{"compound": "ordered BaGa0.5Al3.5", "space_group": "#115", "method": "SevenNet-0 (machine-learned potential)", "bulk modulus [GPa]": 44}
{"compound": "Ti4N", "space_group": "#65", "method": "MACE-MPA-0 (machine-learned potential)", "bulk modulus [GPa]": 149}
{"compound": "Ta6CN5", "space_group": "#162", "method": "PET-MAD-S 1.6 (machine-learned potential)", "bulk modulus [GPa]": 268}
{"compound": "Zr2InMg", "space_group": "P4/mmm", "method": "DFT-PBEsol", "bulk modulus [GPa]": 82}
{"compound": "CdCa2O3", "space_group": "#71", "method": "MACE-MPA-0 (machine-learned potential)", "bulk modulus [GPa]": 106}
{"compound": "Mg2CdS3", "space_group": "#119", "method": "DFT (LDA)", "bulk modulus [GPa]": 64}
{"compound": "Pt2YSc", "space_group": "#123", "method": "PET-MAD-S 1.6 (machine-learned potential)", "bulk modulus [GPa]": 106}
{"compound": "BN", "space_group": "#225", "method": "AFQMC", "bulk modulus [GPa]": 414, "measured": "BN (c-BN, F-43m): bulk modulus 398.6 GPa"}
{"compound": "In2SnSTe2", "space_group": "P3m1", "method": "DFT-HSE06", "bulk modulus [GPa]": 31}
{"compound": "Ba4Po3S", "space_group": "#221", "method": "PET-MAD-S 1.6 (machine-learned potential)", "bulk modulus [GPa]": 31}
{"compound": "CsClF2", "space_group": "C2/m", "method": "DFT-PBEsol", "bulk modulus [GPa]": 11}
{"compound": "Sn2PbHgTe4", "space_group": "#10", "method": "DFT-PBEsol", "bulk modulus [GPa]": 47}